First-principles data

RPBE//rev-vdW-DF2 run on reaction IrCl(CO)3* → IrCl(CO)2* + CO* on Si-terminated IrSi(011) (axes b < a < c) precovered with 7.6 I per nm², 1.57 nm² cell (remark: no saddle was found on the path; it binds differently on the clean surface) finished: energy of the proposed path's top less that on the clean surface, both relative to the gas = 2.57 eV
r2SCAN+rVV10//rev-vdW-DF2 run on surface reaction RuF5* → RuF4* + F* on CsCl-type RuSi (110), Ru/Si-terminated, carrying 10.3 F per nm² beforehand, 0.97 nm² cell (remark: the same calculation in rev-vdW-DF2 missed its lab check on clean surfaces' barriers; the layer has a lower arrangement that the search missed; the surface itself rearranges; counts from the reactant's rearranged layer; the top may be too high, as its layer is in a higher form than the reactant's; the search may have missed a lower arrangement of the layer; may include a further rebuilding of the surface; the layer is metastable; no saddle was found on the path) finished: energy of the proposed path's top less that on the clean surface, both relative to the gas = -0.88 eV
RPBE//rev-vdW-DF2 run on the reaction Mo((CH3)3CN)2Cl2* → Mo((CH3)3CN)2Cl* + Cl* on Mo(110) precovered with 24.0 B per nm², 1.75 nm² cell (remark: the barrier may be far too high, as the path may not begin at the reactant's lowest pose; the search may have missed a lower arrangement of the layer; no saddle was found on the path; the clean surface's value is doubtful) finished: energy of the proposed path's top less that on the clean surface, both relative to the gas = 2.41 eV
rev-vdW-DF2 run on the reaction AlH3(N(CH3)3)* → AlH2(N(CH3)3)* + H* on Al-terminated γ-TiAl(110) precovered with 6.6 I per nm², 1.37 nm² cell (remark: this method missed its lab check on clean surfaces' barriers; the surface itself rearranges; the layer rearranges into a higher form than its reference, and a lower one may exist; may include a further rebuilding of the surface; no saddle was found on the path; it binds differently on the clean surface) finished: energy of the proposed path's top less that on the clean surface, both relative to the gas = 0.72 eV